Computed values

We ran HSE06 on r2SCAN geometries on an H atom (neighbours Ga at 1.61 Å (which has 3 O), Zn at 1.94 Å (4 O); nearest O at 2.64 and 2.75 Å) at an O vacancy holding one H (charge +1; as H on metal; the missing O was bonded to 1 In, 1 Ga and 2 Zn; nearest metals Ga at 1.9 Å, Zn at 2.3 Å, Zn at 2.4 Å, In at 2.5 Å and Zn at 3.2 Å) in amorphous InGaZnO4 (remark: such values missed their lab check, which had only other elements; a learned potential made the glass) and found that its quadrupolar coupling C_Q(²H) is 0.071 MHz and its η (EFG) is 0.18.